- CH3CHI adsorbed on Ru(0001) precovered with 1.3 dmbd per nm², 1.59 nm² cell, dmbd: 2,3-dimethylbutadiene: rev-vdW-DF2 net Bader charge on the adsorbate -0.07 e, work function change on adsorption -0.01 eV, highest harmonic wavenumber of the adsorbate 3025 cm-1